## Ni7Ge2Si (space group I4/mmm, no. 139)
DFT-r2SCAN results
nearest neighbours (Ni–Ge): 2.34 Å
nearest neighbours (Ni–Ni): 2.42 Å
nearest neighbours (Ni–Si): 2.42 Å

## Ru2MnGa (space group P4/mmm)
DFT-r2SCAN results
absorption of a small sphere in water (400 to 700 nm): 11 μm²/μm³
absorption of a small sphere in water (700 to 1350 nm): 4.8 μm²/μm³

## Tl2UI4F2 (space group C2/m, no. 12)
r2SCAN+U results
magnetisation: 0.072 T

## Tl2VBr4Cl2 (space group C2/m, no. 12)
r2SCAN+U+rVV10 results
band centre from the valence band top (filled shells, Br 4p): -1.67 eV
electrons per atom (filled shells, Cl 3p): 5.3
band centre from the valence band top (filled shells, Cl 3p): -2.63 eV